First-principles data

compound	symmetry	system	method	remark	work function [eV]	experimental value
monoclinic VB3(001) surface	C2/m	t_film = 5.5 Å	DFT-LDA	-	4.72	-
monoclinic MoWNbSe6	Cm	two-dimensional structure, number of layers: 2	r2SCAN+D3(BJ)	-	5.55	-
hexagonal Ga3FeLa3Ge2(10-10) surface	P-62m	t_film = 12.3 Å	r2SCAN+rVV10	-	2.94	-
HfTi3C2N2	R3m	(11-20) surface, 7.7 Å film	r²SCAN	-	3.32	-
orthorhombic Al2ZnCu3(001) surface	Imma	t_film = 6.3 Å	vdW-DF2	-	4.83	-
orthorhombic CuPtFe(110) surface	Imm2	t_film = 8.6 Å	r²SCAN	-	5.04	-
monoclinic Hf5CN4(100) surface	C2/m	t_film = 13.9 Å	r2SCAN+SOC	-	3.94	-
CaMgLa2	P4/mmm	(110) surface, 8.5 Å film	GGA-PBEsol	-	2.93	-
monoclinic IrFe2(100) surface	C2/m	t_film = 8.3 Å	HSE	-	4.22	-
Ra2Sn	Fm-3m	(111) surface, 9.8 Å film	GGA-PBEsol	doubtful	2.12	-
Pt2Au2Cu3	P-1	(100) surface, 8.1 Å film	r²SCAN	-	4.99	-
LaNiSiN	P4/nmm	(100) surface, 5.7 Å film	optB86b-vdW	-	3.24	-
tetragonal Mn5Nb4Ta(101) surface	P4/mmm	t_film = 5.9 Å	HSE	-	3.89	-
BaAgSb	I41md	(100) surface, 9.4 Å film	r²SCAN	-	2.90	-
orthorhombic Hf3Se(010) surface	Cmcm	t_film = 10.2 Å	GGA-PBEsol	-	3.97	-
monoclinic Au5Ta(100) surface	C2/m	t_film = 17.9 Å	r²SCAN	-	4.47	-
orthorhombic CuMgCa(100) surface	Pbcm	t_film = 17.1 Å	GGA-PBEsol	-	2.84	-
Pd5Ag	Cmmm	(010) surface, 5.9 Å film	r2SCAN+D3(BJ)-ATM+SOC	-	5.08	-
NbRhAu	I4mm	(110) surface, 9.5 Å film	r²SCAN	-	4.83	-
ScGeO	P4/nmm	(100) surface, 5.5 Å film	GGA-PBEsol	-	3.30	-
orthorhombic NbYN2(100) surface	Pnma	t_film = 11.2 Å	GGA-PBEsol	-	3.85	-
orthorhombic NiIr2La2(100) surface	Immm	t_film = 6.4 Å	GGA-PBEsol	-	3.14	-
TaMoSi	Pnma	(100) surface, 10.2 Å film	optB86b-vdW	-	3.83	-
Nb5W4Mo	P4/mmm	(101) surface, 9.4 Å film	HISS	-	3.89	-
rhombohedral WNbTa2C3(11-20) surface	R3m	t_film = 4.6 Å	GGA-PBEsol	-	4.09	-
hcp Sn(0001) surface	-	t_film = 16.0 Å	MS0	doubtful	4.26	Sn (I41/amd): work function = 4.38 eV (clean surface in vacuum)
V8AlGe2	C2/m	(100) surface, 10.8 Å film	r²SCAN	-	4.05	-
tetragonal ZnNiTi4(110) surface	P4/mmm	t_film = 6.3 Å	r²SCAN	-	3.99	-
tetragonal Bi4SnSc5(110) surface	I4/m	t_film = 6.6 Å	GGA-PBEsol	-	4.37	-
SrCaInN	Cmcm	(001) surface, 9.9 Å film	GGA-PBEsol	-	3.18	-
tetragonal In3PdSc4(110) surface	P4/mmm	t_film = 7.0 Å	GGA-PBEsol	-	3.94	-
triclinic Ga2Cu3Au6(100) surface	P-1	t_film = 4.6 Å	r²SCAN	doubtful	4.78	-